Simulation summary

(100)-oriented orthorhombic Hf0.5Zr0.5O2 on amorphous Al2O3, Al atom (bonded to 4 O at 1.76 to 1.83 Å; 3.3 Å from the defect's centre; 3.8 Å into the amorphous Al2O3 from the interface) at interstitial H (charge +1; 1.5 Å into the amorphous Al2O3 from the interface) in a stack / r2SCAN ΔSCF on HSE06 geometries (remark: atoms' shifts narrowly missed their lab check; one small model of the interface; the alloy is an ordered stand-in; the frozen core made Al's shifts 12% off in test molecules) / Al 2p chemical shift from the average binding energy in the bulk-like region of the amorphous Al2O3 in the absence of the defect 0.18 eV
gas-phase dissociative electron attachment e⁻ + InMe2(acac) → InMe2 + acac⁻, acac: acetylacetonato / ωB97M-V//ωB97X-D3(BJ) (remark: not checked against measurements) / thermochemical threshold at 0 K 1.40 eV
wurtzite ZnO with Li on 8.33% of the cation sites and Al on 8.33% of the cation sites, stress-free, one quasi-random Zn40Li4Al4O48 cell / r2SCAN+rVV10 / average Z*_Born(Zn) for directions perpendicular to c 2.05 e / mean Z*zz of Zn (z ∥ c) 2.09 e / average Z*_Born(Li) for directions perpendicular to c 1.02 e / mean Z*zz of Li (z ∥ c) 1.06 e / average Z*_Born(Al) for directions perpendicular to c 2.70 e / mean Z*zz of Al (z ∥ c) 2.72 e
[CH3][N]1[SiH]2[N]([CH3])[C]12[CH3] adsorbed on Co(0001) / rev-vdW-DF2 (remark: this method missed its lab check; some starts fell apart, so it may be short-lived) / adsorption energy E_ads (negative = bound) -3.42 eV / reaction energy of formation from gaseous CH4, NH3, SiH4 and H2 1.95 eV
thermal ALD of Ir on Ir(211) from Ir(acetylacetonate)(CO)2, followed by HCOOH, doses: 10 Pa for 2 s then 100 Pa for 10 s, with 5 s purges, acac: acetylacetonate / a mean-field microkinetic model on rev-vdW-DF2 (worse than guessing on published processes) (remark: this model missed its lab check; every site acts as a step edge in the model; the precursor already loosens a ligand as it lands; the model has no sink for the precursor's carbon, so any that stays limits growth; no growth of Ir, with solid C favoured; that may be false, as this functional puts deposition too far uphill) / net Ir growth per cycle at 100 °C 0.00 atoms/nm²
free-standing (001) slab of tetragonal (P42/nmc) ZrO2 with 6 cation layers, indexed on a 3.6 × 3.6 × 5.2 Å cell, with 1 × (O added as a peroxide) on each face per 26 Å² cell / PBEsol on r2SCAN+rVV10 geometries (remark: not checked against measurements) / surface energy γ (mean of both faces, relative to the crystal and free O2 at 0 K) 1.28 J m-2 / formation energy relative to monoclinic P21/c bulk and gas-phase O2 at 0 K 422.7 meV per cation / ΔE_bulk of the parent phase relative to the m-phase (P21/c) 78.7 meV per cation / chemisorption energy per O from O2 as a peroxo species on the bare film (negative when favoured) -0.120 eV / absolute electrostatic potential energy difference between the vacuum regions on either side of the slab 0.00 eV
In-Ga-Zn oxide (amorphous, 4:2:3 metal atomic ratio), O atom (bonded to 1 In, 1 Ga and 1 Zn; 3.89 Å from the defect) at interstitial H (charge -1; as a hydroxyl; nearest metals Ga at 2.4 Å, Zn at 2.5 Å, Ga at 2.8 Å, Ga at 2.9 Å and In at 3.0 Å) / LAK on r2SCAN geometries (remark: such values missed their lab check; a learned potential made the glass; it may ionize in a larger cell; metals trap two of the electrons, and in HSE06 such forms are almost never as stable as charge +1; includes a lasting rearrangement of the glass) / ¹⁷O quadrupolar coupling constant C_Q 6.44 MHz
Si [Fd-3m], in compression along [111], other stresses relaxed / r²SCAN / compressive Cauchy stress at a compressive strain of 12% 23.0 GPa / compressive Cauchy stress at a compressive strain of 14% 26.0 GPa / compressive Cauchy stress at a compressive strain of 16% 28.7 GPa / compressive Cauchy stress at a compressive strain of 18% 30.8 GPa / compressive Cauchy stress at a compressive strain of 19.4% 31.3 GPa / compressive Cauchy stress at a compressive strain of 20% 31.3 GPa
α-quartz SiO2, S_O defect, in its lowest form at each charge / DD-r2SCAN (remark: the supercell may bias an open shell's anisotropy; not checked against measurements) / change in formation energy per unit tensile biaxial strain in the (001) plane for charge state +1 with the Fermi level at the valence band maximum -50 meV/% / rate of change of the formation energy with uniaxial-stress tensile strain along [100], q = +1, Fermi energy at the valence band edge, lowest value over orientations -50 meV/% / maximum strain derivative of the defect formation energy over orientations, uniaxial tension along [100], charge state +1, Fermi level at the VBM -4 meV/%
hydroxylated monoclinic HfO2(-111), with 2.3 terminal OH and 2.3 bridging OH per nm², N atom (bonded to 3 C; one of 2 alike) of intact adsorbed 1,3-dimethylimidazol-2-ylidene, coverage 0.76 per nm² / PBEsol ΔSCF on r2SCAN+rVV10 geometries (remark: not checked against measurements) / core-level N 1s binding-energy shift (relative to N bonded to 3 C in gaseous IMe) 0.41 eV
sinoite (Si2N2O), Cu_Si defect, charge -1, spin 1, about C1 symmetry, nucleus: N with 2 Si at 1.68 to 1.69 Å and 1 Cu at 1.91 Å, 1.91 Å from the atom with the most spin / r2SCAN on HSE06 geometries / ¹⁴N NQCC -2.60 MHz / net spin within the atom's Voronoi cell 0.229 electrons
Gd/Ta co-doped tetragonal Hf0.5Zr0.5O2 (P42/nmc) with 3.12% Gd and 3.12% Ta on the cation sites, stress-free, one quasi-random Hf15Zr15GdTaO64 cell / DFT-LDA (remark: not checked against measurements) / shortest lattice parameter of the pseudocubic cell 5.023 Å / second-longest pseudocubic lattice parameter 5.028 Å / longest pseudocubic lattice constant 5.116 Å
gaseous BMe2(OSiMe3) / PBE0-D3(BJ) / dipole moment 1.04 D / E(HOMO) -7.65 eV / calculated HOMO-LUMO energy gap 7.36 eV / ZPE correction to the electronic energy 507.0 kJ mol⁻¹ / S° at T = 298 K 473 J/(mol K) / strongest IR band position (harmonic) 1375 cm^-1
gas-phase dissociation SnMe(OMe)3 → SnMe(OMe)2 + OCH3 / ωB97M-V//ωB97X-D3(BJ) (remark: not checked against measurements) / bond dissociation energy at 0 K 3.26 eV
gaseous H2O2 / PBE0-D3(BJ) / O-H interatomic distance 0.96 Å / O-O distance 1.43 Å
the reaction SiHI2* → SiHI* + I* on Si-terminated C54-TiSi2(111) / RPBE//rev-vdW-DF2 / forward activation barrier from the adsorbed reactant 0.04 eV
amorphous InGaZnO4, O atom (bonded to 1 In and 2 Ga; 3.32 Å from the defect) at an O vacancy holding two H (charge +2; as one H on metal and a hydroxyl; the missing O was bonded to 2 In and 1 Zn; nearest metals In at 2.0 Å, In at 2.3 Å, Zn at 2.7 Å, Ga at 3.4 Å and Ga at 3.6 Å) / LAK on r2SCAN geometries (remark: such values missed their lab check; a learned potential made the glass; the structure isn't a minimum in HSE06) / ¹⁷O quadrupolar coupling constant C_Q 5.39 MHz
SF4/TiN(100), clean surface, coverage 0.86 per nm², reacted: split into SF (on Ti) and 3 × F (on Ti), 3 S-F bonds opened / r2SCAN+rVV10 (remark: this method missed its lab check) / adsorption energy with surface reaction, referenced to the gas-phase molecule (exothermic negative) -8.20 eV
gaseous Fe(CO)3(N2), name: tricarbonyl(dinitrogen)iron / ωB97M-V without VV10//ωB97X-D3(BJ) (remark: not checked against measurements) / mean static electronic polarizability ⟨α⟩ 14.5 Å3
amorphous In-Zn oxide (In:Zn = 5:1) / r²SCAN (remark: a learned potential made the glass) / mean atomic charge of In from Bader analysis 1.92 e / mean atomic charge of Zn from Bader analysis 1.30 e / mean atomic charge of O from Bader analysis -1.28 e
HF-mediated Si–N bond scission in the SiCN model cluster Si(NH2)3-N(CH3)SiH3 in water, 3 further explicit waters, etchant at 1 mol/L, associative path / ωB97M-V/SMD//B3LYP-D4 (remark: this method missed its lab check; in ωB97M-V/SMD it lies below a neighboring minimum, so is no barrier from that side) / free energy of the hydrogen-transfer transition state TS2 with respect to the isolated reactants at 25 °C -3.8 kJ mol⁻¹
gas-phase ligand exchange Rh(CH2CHCHCH2)Cp + AlH3 → RhH(CH2CHCHCH2) + AlH2Cp / PW6B95-D3(BJ)//ωB97X-D3(BJ) (remark: not checked against measurements; one step's saddle wasn't found in DFT) / singlet TS enthalpy at 298 K with respect to the isolated reactants (step 1 of 2) 10.3 kJ mol⁻¹
In-Ga-Zn oxide (amorphous, 10:1:1 metal atomic ratio), O atom (bonded to 2 In and 1 Ga at 1.87 to 2.19 Å), defect-free, quenched sample 3 / r2SCAN with semicore states (remark: such values missed their lab check; a learned potential made the glass) / ¹⁷O quadrupolar coupling constant C_Q 3.07 MHz
a-InGaO (In:Ga = 3:1), O atom (of a hydroxyl; neighbours In at 2.19 Å (which has 6 O), In at 2.29 Å (6 O), In at 2.33 Å (6 O); H at 0.992 Å; 0.99 Å from the defect) at interstitial H (charge +1; as a hydroxyl; nearest metals In at 2.7 Å, In at 2.8 Å, In at 2.8 Å, In at 3.0 Å and In at 3.0 Å) / LAK on r2SCAN geometries (remark: such values missed their lab check; a learned potential made the glass; includes a lasting rearrangement of the glass) / ¹⁷O quadrupolar coupling constant C_Q -4.96 MHz / quadrupolar asymmetry parameter ηQ 0.08